{"formula": "alpha-germanium monotelluride", "case": "-0.8% biaxial strain in the (10-10) plane", "xc": "r2SCAN0", "computed direct band gap [eV]": 1.623}
{"formula": "MgCd2WO6", "sg": "R3", "case": "on the lattice of MgZn2WO6", "xc": "QSGW", "computed direct band gap [eV]": 5.237}